DFT results

* MgHgSe2 (space group I-42d): LDA (remark: doubtful: it includes the strain energy of another functional's geometry) E_form -0.71 eV per atom
* Li3InSc8Ni4 (space group I4/mmm): PBEsol E_form -0.28 eV per atom
* YPd5Al2 (space group I4/mmm): HSE06 (remark: doubtful: it includes the strain energy of another functional's geometry) E_form -1.13 eV per atom
* C8H7SbO2 (space group P21): N12 (remark: doubtful: it includes the strain energy of another functional's geometry) E_form -0.10 eV per atom
* Rh2Co3 (space group I4/mmm): PET-OMat-S (machine-learned potential) E_form 0.05 eV per atom
* Fe7Pd9 (space group I4/mmm): HSE06 (remark: not the ground state) E_form -0.40 eV per atom
* Na2MgTiS4 (space group I-42m): PET-MAD-S 1.6+D3(BJ) (machine-learned potential) E_form -1.55 eV per atom
* Sr2Ni2As2N (space group C2/m): r²SCAN+rVV10 (remark: doubtful: it includes the strain energy of another functional's geometry) E_form -0.79 eV per atom